Computed values

In2SSe2 (Cm), sheet, 1 layer by HSE06@PBE (remark: doubtful) -> ionization potential 6.73 eV
ordered TiSi0.5Ge0.5 (P2/m), neutral Si on the Ge site (SiGe), supercell of 24 atoms by LDA -> density of states within about 0.4 eV of the Fermi level 0.666 states/eV per atom
cubic double perovskite BYNO(110), 9.0 Å thick film by PBEsol -> electron affinity 3.14 eV
VWSi4 (C2/m), (100) surface, 3.9 Å film by PBE -> work function 4.40 eV
SnBiSbTe4 (R3m), two-dimensional structure, 2 layers thick by SCAN -> ionization potential 4.85 eV
Sc2Ge2Te5 (P-3m1), Sb at the Te position (SbTe) (next to 3 Sc), 1/20 substitution by SevenNet-l3i5 (machine-learned potential) (remark: doubtful: it includes the strain energy of another functional's geometry) -> substitution energy 1.82 eV
NaLuS2 (R-3m), neutral S vacancy, 28-atom cell, from the pure elements by MACE-MPA-0 (machine-learned potential) -> formation energy 4.37 eV
PbSiGe2 (Pmn2_1) by PBE -> lattice constant a 4.195 Å, lattice constant b 8.515 Å, lattice constant c 6.040 Å, density 5.857 g/cm³, mean distance to the nearest neighbour 2.507 Å, shortest distance between two atoms 2.427 Å
ZnBi (Pbca) by LDA -> density of states within about 0.4 eV of the Fermi level 0.141 states/eV per atom
ordered Cs0.5Na0.5Cl(11-20) (R-3m), 11.1 Å thick film by PBEsol+D3(BJ) (remark: doubtful: it includes the strain energy of another functional's geometry) -> surface energy 0.33 J/m2
Sn2Ge3SeTe4 (Cm) by PBE (remark: doubtful: the gap is so narrow that the bands may be inverted) -> electron effective mass 0.17 m_e
ordered Si0.375Ge0.625 (P-43m) by PET-OMat-S (machine-learned potential) -> transverse speed of sound in a polycrystal 3.494 km/s, elastic Debye temperature 407.7 K